compound & space group & functional & result \\
\hline
Sr2ZnNbO6 & P21/c & r2SCAN & electrons per atom (filled shells, Zn 3d) 9.8; band centre from the Fermi level (filled shells, Zn 3d) -4.92 eV; electrons per atom (filled shells, Nb 4d) 2.6; band centre from the Fermi level (filled shells, Nb 4d) -3.49 eV; electrons per atom (filled shells, O 2p) 5.1; band centre from the Fermi level (filled shells, O 2p) -1.97 eV \\
La2MgPt3P4 & P-4m2 & r2SCAN & electrons per atom (filled shells, P 3p) 3.7; band centre from the Fermi level (filled shells, P 3p) -4.64 eV \\
ZrTa$_{3}$ & Cmmm, no. 65 & r2SCAN & electrons per atom (filled shells, Zr 4d) 3.2; band centre from the Fermi level (filled shells, Zr 4d) -1.40 eV; electrons per atom (filled shells, Ta 5d) 4.0; band centre from the Fermi level (filled shells, Ta 5d) -1.67 eV \\
Mn$_{2}$PtGe & P4/mmm, no. 123 & r2SCAN & electrons per atom (filled shells, Mn 3d) 5.6; band centre from the Fermi level (filled shells, Mn 3d) -3.29 eV; electrons per atom (filled shells, Pt 5d) 9.0; band centre from the Fermi level (filled shells, Pt 5d) -3.96 eV; electrons per atom (filled shells, Ge 4s) 1.6; band centre from the Fermi level (filled shells, Ge 4s) -9.24 eV \\
Tl$_{4}$SeCl$_{2}$ & I$\bar{4}$2d, no. 122 & r2SCAN+rVV10 & electrons per atom (filled shells, Tl 6s) 1.8; band centre from the valence band top (filled shells, Tl 6s) -4.58 eV; electrons per atom (filled shells, Tl 6p) 0.9; electrons per atom (filled shells, Se 4p) 4.5; band centre from the valence band top (filled shells, Se 4p) -1.45 eV; electrons per atom (filled shells, Cl 3p) 5.4 \\
Zr6IrZn & R-3 & r2SCAN & electrons per atom (filled shells, Zr 4d) 3.2; band centre from the Fermi level (filled shells, Zr 4d) -1.55 eV; electrons per atom (filled shells, Ir 5d) 7.9; band centre from the Fermi level (filled shells, Ir 5d) -3.06 eV; electrons per atom (filled shells, Zn 3d) 9.9; band centre from the Fermi level (filled shells, Zn 3d) -6.90 eV \\
YScRh$_{4}$Ga$_{2}$ & P4/mmm, no. 123 & r2SCAN & electrons per atom (filled shells, Ga 4s) 1.2; band centre from the Fermi level (filled shells, Ga 4s) -7.23 eV; electrons per atom (filled shells, Ga 4p) 2.2; band centre from the Fermi level (filled shells, Ga 4p) -3.60 eV \\
Ti$_{4}$C$_{2}$ON & R$\bar{3}$m, no. 166 & r2SCAN & electrons per atom (filled shells, Ti 3d) 2.6; band centre from the Fermi level (filled shells, Ti 3d) -3.77 eV; electrons per atom (filled shells, C 2p) 3.4; band centre from the Fermi level (filled shells, C 2p) -3.96 eV; electrons per atom (filled shells, O 2p) 5.0; band centre from the Fermi level (filled shells, O 2p) -6.91 eV \\